When vacancy-mediated Nb self-diffusion in Nb$_{2}$N (diniobium nitride) (P$\bar{3}$1m) (diffusion of the material's own atoms) is calculated with r²SCAN (remark: not checked against measurements; activation energies built on it missed their lab check), the barrier to migration parallel to the (001) plane is 3.12 eV and the upper bound on the barrier to 3D long-range migration, E$_{m}$ is 3.76 eV.